Computed values

MS-B86bl run on TiTaW4 (space group Cmmm) finished: density of states within about 0.2 eV of the Fermi level = 0.659 states/eV per atom
GGA-PBEsol run on cubic PdSn2 (space group Fm-3m), uniaxial strain ε = -1.5% along [001] finished: density of states within about 0.2 eV of the Fermi level = 0.382 states/eV per atom, mean Fermi velocity = 9.578 10⁵ m/s, energy relative to the unstrained cell = 0.612 meV/atom, uniaxial stress, positive in tension = -0.805 GPa
GGA-PBEsol run on trigonal In3SbTe2 (space group P-3m1) finished: density of states within about 0.2 eV of the Fermi level = 0.303 states/eV per atom, Drude plasma energy (mean over directions) = 5.694 eV, Drude plasma energy (in the basal plane) = 5.676 eV, Drude plasma energy (along c) = 5.732 eV, resistivity times mean free path, ρλ (mean over directions) = 17.73 10⁻¹⁶ Ω m², resistivity times mean free path, ρλ (in the basal plane) = 17.61 10⁻¹⁶ Ω m²
GGA-PBEsol run on tetragonal YFe2SiP (space group I4mm) finished: density of states within about 0.2 eV of the Fermi level = 0.548 states/eV per atom, shear modulus (Hill average) = 113.7 GPa, Young's modulus (Hill average) = 278.3 GPa, elastic constant C11 = 322.5 GPa, elastic constant C12 = 108.8 GPa, elastic constant C13 = 100.8 GPa
r2SCAN+D3(BJ) run on monoclinic La4AsPBr4 (space group C2/m) finished: density of states within about 0.2 eV of the Fermi level = 0.341 states/eV per atom
TM run on orthorhombic HgSnAsSb (space group I2_12_12_1) finished: density of states within about 0.2 eV of the Fermi level = 0.069 states/eV per atom
r2SCAN+SOC run on ZrIr2Ga (space group I4/mmm), on the lattice of TiIr2Ga finished: density of states within about 0.2 eV of the Fermi level = 0.219 states/eV per atom, mean Fermi velocity = 8.653 10⁵ m/s
AM05 run on Pt3Ni2Au (space group P4/mmm), at 2.5 GPa finished: density of states within about 0.2 eV of the Fermi level = 1.301 states/eV per atom, spin polarisation near the Fermi level = -36.86 %, largest spin moment on one atom = 0.675 μB